We ran r²SCAN molecular dynamics on a recoil event initiated on the oxygen sublattice of hafnia (HfO₂) (monoclinic (baddeleyite), β = 99° with a < b < c, 3-coordinated by Hf, N = 192, T = 0 K, recoil direction d = [-0.48 0.21 1], 46° from the direction to a bonded neighbour, 1.1 Å miss distance from the O atom 2.5 Å ahead) and found that its greatest distance of the primary recoil atom from its original site for an initial kinetic energy of 11.9 eV is 2.02 Å, its greatest distance of the primary recoil atom from its original site for an initial kinetic energy of 14.3 eV is 2.16 Å, its greatest distance of the primary recoil atom from its original site for an initial kinetic energy of 17.2 eV is 2.24 Å, its greatest distance of the primary recoil atom from its original site for an initial kinetic energy of 20.6 eV is 2.29 Å, its greatest distance of the primary recoil atom from its original site for an initial kinetic energy of 24.8 eV is 2.34 Å and its greatest distance of the primary recoil atom from its original site for an initial kinetic energy of 29.7 eV is 2.40 Å. When a recoil event initiated on the phosphorus sublattice of indium(III) phosphide (InP) [F4̄3m] ([-0.08 -1 -0.75] knock-on in a 144-atom cell at 0 K, 4-fold coordinated by In, launched 33° from the vector to a bonded neighbour, initial line of flight passing 0.7 Å from the P atom 4.1 Å ahead) is calculated with r²SCAN molecular dynamics, the greatest distance of the primary recoil atom from its original site for an initial kinetic energy of 6.91 eV is 2.12 Å, the greatest distance of the primary recoil atom from its original site for an initial kinetic energy of 8.29 eV is 2.42 Å, the greatest distance of the primary recoil atom from its original site for an initial kinetic energy of 9.95 eV is 2.80 Å, the greatest distance of the primary recoil atom from its original site for an initial kinetic energy of 11.9 eV is 3.53 Å, the greatest distance of the primary recoil atom from its original site for an initial kinetic energy of 14.3 eV is 3.45 Å and the greatest distance of the primary recoil atom from its original site for an initial kinetic energy of 15.7 eV is 5.04 Å. We ran r²SCAN molecular dynamics on a recoil event initiated on the gallium sublattice of ordered In₀.₅Ga₀.₅As (ZB with CuAu ordering, 4 As nearest neighbours, 144-atom cell, 0 K, PKA direction ~3° off [001], 55° off the nearest-neighbour bond, straight-line miss distance 1.9 Å at the As atom 4.6 Å ahead) and found that its greatest distance of the primary recoil atom from its original site for an initial kinetic energy of 6.91 eV is 3.02 Å, its greatest distance of the primary recoil atom from its original site for an initial kinetic energy of 8.29 eV is 3.45 Å, its greatest distance of the primary recoil atom from its original site for an initial kinetic energy of 9.95 eV is 3.81 Å, its greatest distance of the primary recoil atom from its original site for an initial kinetic energy of 11.9 eV is 4.11 Å, its greatest distance of the primary recoil atom from its original site for an initial kinetic energy of 13.1 eV is 4.46 Å and its greatest distance of the primary recoil atom from its original site for an initial kinetic energy of 14.3 eV is 6.09 Å. We ran r²SCAN molecular dynamics on a recoil event initiated on the molybdenum sublattice of molybdenum disulphide (MoS₂) (2H stacking, CN = 6 (S), 150-atom cell, 0 K, cell parameters from r2SCAN+rVV10, launched in the [0.69 0.31 -1 -0.51] direction, 31° off the nearest bond, miss distance 1.2 Å from the S atom 2.1 Å in front) and found that its greatest distance of the primary recoil atom from its original site for an initial kinetic energy of 24.8 eV is 4.41 Å. We ran r²SCAN molecular dynamics on a recoil event initiated on the aluminum sublattice of aluminum antimonide (AlSb) [F4̄3m] (PKA bonded to 4 Sb, 144-atom supercell, T = 0 K, recoil about 3° off [110] and 38° from the direction to a bonded neighbor, impact parameter 0.2 Å with the Al atom 4.4 Å ahead) and found that its greatest distance of the primary recoil atom from its original site for an initial kinetic energy of 17.2 eV is 6.29 Å, its greatest distance of the primary recoil atom from its original site for an initial kinetic energy of 20.6 eV is 6.45 Å, its greatest distance of the primary recoil atom from its original site for an initial kinetic energy of 22.6 eV is 6.85 Å and its greatest distance of the primary recoil atom from its original site for an initial kinetic energy of 24.8 eV is 9.62 Å.